Crystal & Case & Method & Remark & Thermodynamically stable charge state for all Fermi levels in the Si$_{0.75}$Ge$_{0.25}$ gap [e] \\
\hline
regular Si–Si bond near the relaxed Si$_{0.75}$Ge$_{0.25}$(001)/SiO$_{2}$ interface & 0.5 Å into the Si0.75Ge0.25 from interface 1, at a site bonded to 1 Ge + 1 O + 2 Si & HISS & one site in one model; shallow levels aren't counted & 0.00 \\